{"compound": "the reaction SiCl4* → SiCl3* + Cl* on Si-terminated CoSi2(111) precovered with 5.4 Co per nm²", "system": "1.12 nm² cell", "method": "harmonic transition-state theory on RPBE//rev-vdW-DF2", "remark": "the program warned about an electronic state; the saddle is mainly another motion than the bond's breaking; may be too fast, as any rise to the separated fragments isn't counted; the reactant is unbound in this method, so this means little", "log10 k_fwd (s⁻¹) at 200 °C": 9.7, "log10 k_fwd (s⁻¹) at 300 °C": 10.2, "log10 k_fwd (s⁻¹) at 400 °C": 10.5}
{"compound": "the reaction Ru(CH2CHCH2)2(cod)* → Ru(CH2CHCH2)(CH2CHCH)(cod)* + H* on Ru(0001) precovered with 7.5 O per nm²", "system": "1.59 nm² cell, cod: 1,5-cyclooctadiene", "method": "harmonic transition-state theory on optB88-vdW//rev-vdW-DF2", "remark": "the same calculation in rev-vdW-DF2 missed its lab check on clean surfaces' barriers; may be too fast, as any rise to the separated fragments isn't counted", "log10 k_fwd (s⁻¹) at 200 °C": 6.7, "log10 k_fwd (s⁻¹) at 300 °C": 7.7, "log10 k_fwd (s⁻¹) at 400 °C": 8.5}
{"compound": "the reaction N2O* → N2* + O* on Mo(110) precovered with 1.7 PhEt per nm²", "system": "1.75 nm² cell, PhEt: ethylbenzene", "method": "harmonic transition-state theory on optB88-vdW//rev-vdW-DF2", "remark": "the same calculation in rev-vdW-DF2 missed its lab check on clean surfaces' barriers; it may split as it lands; the layer rearranges into a higher form than its reference, and a lower one may exist; the search may have missed a lower arrangement of the layer; no saddle was found on the path", "log10 k_fwd (s⁻¹) at 200 °C": 11.6, "log10 k_fwd (s⁻¹) at 300 °C": 12.0, "log10 k_fwd (s⁻¹) at 400 °C": 12.2}
{"compound": "acac* + O* → CH3C(O)CHC(CH2)O* + OH* on the Ir(100) surface", "system": "acac: acetylacetonate", "method": "harmonic transition-state theory on r2SCAN+rVV10//rev-vdW-DF2", "remark": "the same calculation in rev-vdW-DF2 missed its lab check on barriers", "200 °C forward rate constant per site at unit coverages, log10(k/s⁻¹)": 3.6, "300 °C forward rate constant per site at unit coverages, log10(k/s⁻¹)": 5.1, "400 °C forward rate constant per site at unit coverages, log10(k/s⁻¹)": 6.2, "log10 of the reverse reaction rate per site in s⁻¹ at unit coverages and 300 °C": -0.7}
{"compound": "the reaction SiBrCH3* → SiCH3* + Br* on Si/Ti-terminated C54-TiSi2(131) (axes a < b < c)", "method": "harmonic transition-state theory on r2SCAN+rVV10//rev-vdW-DF2", "remark": "the same calculation in rev-vdW-DF2 missed its lab check on barriers", "log10 k_fwd (s⁻¹) at 200 °C": 11.7, "log10 k_fwd (s⁻¹) at 300 °C": 11.8, "log10 k_fwd (s⁻¹) at 400 °C": 11.8, "log10 of the reverse reaction rate per site in s⁻¹ at unit coverages and 300 °C": 1.8}
{"compound": "reaction Al(C2H5)(hfac)* → Al(C2H5)* + hfac* on Al/Cu-terminated θ-CuAl2(101)", "system": "hfac: hexafluoroacetylacetonate", "method": "harmonic transition-state theory on optB88-vdW//rev-vdW-DF2", "remark": "the same calculation in rev-vdW-DF2 missed its lab check on barriers; the surface itself rearranges", "log10 k_fwd (s⁻¹) at 200 °C": -1.7, "log10 k_fwd (s⁻¹) at 300 °C": 1.0, "log10 k_fwd (s⁻¹) at 400 °C": 2.9, "log10 of the reverse reaction rate per site in s⁻¹ at unit coverages and 300 °C": 9.8}
{"compound": "reaction Hf(NH3)Cp2Cl* → Hf(HCl)(NH2)Cp2* on Hf/N-terminated HfN(100)", "method": "harmonic transition-state theory on optB88-vdW//rev-vdW-DF2", "remark": "the same calculation in rev-vdW-DF2 missed its lab check on barriers; only an estimate, as no saddle converged; a reactant or product has no intact minimum", "log10 k_fwd (s⁻¹) at 200 °C": -8.1, "log10 k_fwd (s⁻¹) at 300 °C": -4.2, "log10 k_fwd (s⁻¹) at 400 °C": -1.5}
{"compound": "reaction CCC* → C2* + C* on Al/Cu-terminated η2-CuAl(001) (axes b < c < a)", "method": "harmonic transition-state theory on optB88-vdW//rev-vdW-DF2", "remark": "the same calculation in rev-vdW-DF2 missed its lab check on barriers", "log10 k_fwd (s⁻¹) at 200 °C": 1.9, "log10 k_fwd (s⁻¹) at 300 °C": 3.9, "log10 k_fwd (s⁻¹) at 400 °C": 5.3, "log10 of the reverse reaction rate per site in s⁻¹ at unit coverages and 300 °C": 2.3}
{"compound": "the reaction EtCpH* → (EtCp)* + H* on Al/Ru-terminated RuAl(110)", "system": "EtCpH: 1-ethylcyclopentadiene", "method": "harmonic transition-state theory on optB88-vdW//rev-vdW-DF2", "remark": "the same calculation in rev-vdW-DF2 missed its lab check on barriers", "log10 k_fwd (s⁻¹) at 200 °C": 7.7, "log10 k_fwd (s⁻¹) at 300 °C": 8.6, "log10 k_fwd (s⁻¹) at 400 °C": 9.2, "log10 of the reverse reaction rate per site in s⁻¹ at unit coverages and 300 °C": 4.8, "log10 γ at 300 °C, γ = reaction probability per gas-surface collision": 0.0}
{"compound": "reaction H2* → 2 H* on Si-terminated tetragonal WSi2(112) precovered with 12.1 Si per nm²", "system": "A = 1.24 nm²", "method": "harmonic transition-state theory on r2SCAN+rVV10//rev-vdW-DF2", "remark": "the same calculation in rev-vdW-DF2 missed its lab check on clean surfaces' barriers; the surface itself rearranges", "log10 k_fwd (s⁻¹) at 200 °C": 0.3, "log10 k_fwd (s⁻¹) at 300 °C": 2.0, "log10 k_fwd (s⁻¹) at 400 °C": 3.1, "log10 of the reverse reaction rate per site in s⁻¹ at unit coverages and 300 °C": -1.6, "log10 γ at 300 °C, γ = reaction probability per gas-surface collision": -9.6}
{"compound": "the reaction AlH2(Cp)* → AlH(Cp)* + H* on Al/Co-terminated CoAl(110)", "method": "harmonic transition-state theory on RPBE//rev-vdW-DF2", "remark": "an adsorbate's ring lies on the surface, and has nearly left its metal", "log10 k_fwd (s⁻¹) at 200 °C": 12.9, "log10 k_fwd (s⁻¹) at 300 °C": 13.0, "log10 k_fwd (s⁻¹) at 400 °C": 13.0, "log10 of the reverse reaction rate per site in s⁻¹ at unit coverages and 300 °C": 12.8}
{"compound": "reaction RhCp(CO)2* → RhCp(CO)* + CO* on Rh(111) precovered with 7.6 CO per nm²", "system": "A = 1.57 nm²", "method": "harmonic transition-state theory on RPBE//rev-vdW-DF2", "remark": "may be too fast, as any rise to the separated fragments isn't counted", "log10 k_fwd (s⁻¹) at 200 °C": 12.3, "log10 k_fwd (s⁻¹) at 300 °C": 12.4, "log10 k_fwd (s⁻¹) at 400 °C": 12.4, "log10 of the reactive sticking probability at 300 °C, assuming no blocking by the layer": -6.7}